a shorted capacitor of polar (Pca21) ZrO2 (001) between Ti(0001) electrodes, 8 cation planes thick, hcp Ti strained to fit the film, abrupt single-domain model, polarization counted from cubic fluorite by PBEsol on r2SCAN+rVV10 geometries (remark: not checked against measurements; the film became distorted at an interface) => through-thickness electric field in the film (positive along P, negative against it) -1.7 MV/cm
amorphous oxide of In and Zn in the atomic ratio 1:3, In atom (with a share of the trapped electrons; neighbours O at 2.11, 2.21, 2.30 and 2.38 Å; nearest metal Zn at 2.86 Å; 1.42 Å from the defect) at an O vacancy with one H 4.1 Å away (charge -1; as H on metal; the missing O was bonded to 1 In and 3 Zn; the metals nearest to the vacant site are In at 1.4 Å, Zn at 1.8 Å, Zn at 2.1 Å, Zn at 2.7 Å and Zn at 3.3 Å) by r²SCAN (remark: a learned potential made the glass; it may ionize in a larger cell; metals trap two of the electrons, and in HSE06 such forms are almost never as stable as charge +1) => defect-induced increase in the s-electron population of the atom's sphere 0.11
amorphous indium gallium zinc oxide with an atomic ratio of In:Ga:Zn = 5:1:6, O atom (bonded to 2 In and 2 Zn at 1.95 to 2.16 Å), defect-free, melt-quenched sample 5 by HSE06 on r2SCAN geometries (remark: such values missed their lab check; a learned potential made the glass) => ¹⁷O quadrupole coupling C_Q (eQV_zz/h) 0.84 MHz
attack by H2O2, with retention of its O–O bond, that ruptures the Ta–O bond of a TaO(OH)2-OTaO(OH)2 cluster representing Ta2O5 in aqueous medium, pathway with the entering group first bound to the metal, at 1 M etchant with 3 more explicit waters by ωB97M-V/C-PCM//B3LYP-D4 (remark: this method missed its lab check; includes the metal's uptake of water; the metal may hold too few waters; forms with a further bridge, which can be much lower, were left out) => Gibbs free energy of the first intermediate (bond intact, new non-water ligand on the metal) relative to the separated reactants at 25 °C -144.1 kJ/mol, Gibbs free energy of the second intermediate (bond intact, new non-water ligand on the metal) relative to the separated reactants at 25 °C -144.1 kJ/mol, G_rel of the 3rd TS (2 H transfers, T = 25 °C, separated reactants as reference) -77.0 kJ/mol
amorphous Al2O3 with an amorphous ZrO2 overlayer, Zr atom (bonded to 6 O at 2.10 to 2.22 Å; 2.2 Å from the defect's centre; 2.6 Å into the amorphous ZrO2 from the interface) at an O vacancy (charge 0; 1.9 Å into the amorphous ZrO2 from the interface) in a stack by PBEsol ΔSCF on HSE06 geometries (remark: atoms' shifts narrowly missed their lab check; one small model of the interface) => Zr 3d chemical shift relative to the same atom in the absence of the defect -0.88 eV, Zr 3d core-level shift in the initial-state approximation, with respect to the same atom in the absence of the defect -0.36 eV, final-state contribution to the Zr 3d core-level shift relative to the same atom without the defect -0.52 eV
wurtzite GaN (space group P63mc, hexagonal), zinc atom occupying a gallium lattice site neighboring a magnesium atom occupying a gallium lattice site (ZnGa–MgGa), charge 0, spin 1, about Cs symmetry, nucleus: N with 2 Ga at 1.92 Å, 1 Zn at 2.08 Å and 1 Mg at 2.09 Å, with the most spin by r2SCAN on HSE06 geometries (remark: probably depends on the cell's size) => quadrupolar coupling constant C_Q for nitrogen-14 2.75 MHz, atomic spin population (Voronoi partitioning) 0.495 electrons
amorphous indium gallium zinc oxide with an atomic ratio of In:Ga:Zn = 1:2:1, Zn atom (with a share of the trapped electrons; neighbours O at 1.97, 2.03 and 2.28 Å; nearest metal Ga at 2.36 Å; 2.78 Å from the defect) at interstitial H (charge -1; as a hydroxyl; nearest metals Zn at 2.2 Å, Ga at 2.2 Å, In at 2.7 Å, Zn at 2.8 Å and Ga at 3.1 Å) by LAK on r2SCAN geometries (remark: such values missed their lab check; a learned potential made the glass; metals trap two of the electrons, and in HSE06 such forms are almost never as stable as charge +1) => nuclear quadrupole coupling constant C_Q of ⁶⁷Zn 29.7 MHz, electric-field-gradient (EFG) asymmetry η 0.27
cubic Sc2O3 (space group Ia-3, cubic), zirconium atom occupying a scandium lattice site neighboring a fluorine atom occupying an oxygen lattice site (ZrSc–FO), charge-state-specific ground-state geometry by HSE06 (remark: the supercell may bias an open shell's anisotropy; not checked against measurements) => P_min (q = -1, E_F at VBM), lowest principal value of the elastic dipole tensor P_ij (P > 0 for expansion) 9.9 eV, P_2 (principal elastic dipole components ordered P_1 ≤ P_2 ≤ P_3, positive = expansive), q = -1, E_F = E_VBM 11.0 eV, P_1 in the -1 charge state for E_F = E_v (elastic dipole principal values ordered P_1 ≥ P_2 ≥ P_3, positive for dilatation of the crystal) 12.9 eV
Pt_1 on clean TaC(100) by transition-state theory on r2SCAN+rVV10 (remark: this method missed its lab check on barriers) => adatom hop rate per path along the easy diffusion direction at 25 °C 530000 s⁻¹, adatom hop rate per path along the easy diffusion direction at 100 °C 9.8e+06 s⁻¹, adatom hop rate per path along the easy diffusion direction at 250 °C 2.8e+08 s⁻¹, adatom hop rate per path along the easy diffusion direction at 400 °C 1.7e+09 s⁻¹
amorphous In3GaZn2O8 with an amorphous HfO2 overlayer, Ga atom (bonded to 4 O at 1.85 to 1.87 Å; 3.8 Å from the defect's centre; 3.6 Å into the amorphous In3GaZn2O8 from the interface) at an O vacancy with added 2 H (charge +2; 1.3 Å into the amorphous In3GaZn2O8 from the interface) in a stack by PBEsol ΔSCF on HSE06 geometries (remark: atoms' shifts narrowly missed their lab check; one small model of the interface) => Ga 2p chemical shift relative to the same atom in the absence of the defect 0.59 eV, Ga 2p core-level shift in the initial-state approximation, with respect to the same atom in the absence of the defect 0.70 eV, final-state contribution to the Ga 2p core-level shift relative to the same atom without the defect -0.11 eV
Ru-Ti compound RuTi (space group Pm-3m, cubic), germanium diffusion via vacancies, substitutional on the Ti site, paired with V_Ti by r²SCAN (remark: not checked against measurements) => binding energy of the solute–vacancy pair (positive values mean binding) 0.04 eV
PH3 on Al/Ru-terminated RuAl(110) by RPBE//rev-vdW-DF2 (remark: the same calculation in rev-vdW-DF2 missed its lab check; some starts fell apart, so it may be short-lived) => adsorbate binding energy (negative = attractive) -1.23 eV